Simulation summary

Calculations on Li2SrNb2O7 [I4/mmm] (-0.5% biaxial strain in the (001) plane) with GGA-PBEsol yield a theoretical bandgap energy of 1.58 eV.

With GGA-PBEsol, we obtain for Co₃Fe [Pm-3m] (remark: doubtful) a magnetic moment per atom of 1.86 Bohr magnetons per atom.

With optB88-vdW, we obtain for AlInV₄C₂ [P-6m2] a mean atomic volume of 12.7 Å3/atom.

Calculations on ZrSiO₄ [Cmmm] with AM05 yield a formation energy of -2.95 eV atom⁻¹. In the lab, ZrSiO4 (zircon, I41/amd) shows a formation enthalpy of -486 kcal/mol (298 K).

With r²SCAN, we obtain for TiHf2NbO8 [Cm] (-1.2% uniaxial strain along [001]) a mean atomic volume of 13.0 Å3/atom.

Calculations on MgBa₂S₂Br₂ [I4/mmm] (+3.6% biaxial strain in the (001) plane) with r2SCAN+D4 yield an average in-plane normal stress (+ tensile, − compressive) of 2.771 GPa.

Calculations on TaW2Sn [Ama2] with r²SCAN yield a N(E) within ~0.2 eV of EF of 0.426 states/eV per atom.

Calculations on ReO3-type WO₃ with HSE06 (remark: doubtful) yield a hole conductivity effective mass (directional harmonic mean) of 1.584 m_e.

Calculations on Sn₄C₂TeSe [P-6m2] (at 3 GPa) with GGA-PBEsol yield a N(E) within ~0.2 eV of EF of 0.388 states/eV per atom.

Calculations on AlHf₄C₃ [P6₃/mmc] (on the lattice of Hf4InC3) with GGA-PBEsol yield a reflectivity at 589 nm of 46.85 %, a real refractive index (589 nm) of 3.024, a k (589 nm) of 2.562, a real refractive index (193 nm) of 1.856 and a k (193 nm) of 1.868.

Calculations on HfNbTaTiC4 [P-1] (-2.4% biaxial strain in the (100) plane) with HSE12 yield a theoretical bandgap energy of 0.00 eV.

Calculations on Hg₆PbZnTe₈ [Pm] with GGA-PBEsol yield a N(E) within ~0.4 eV of EF of 0.135 states/eV per atom.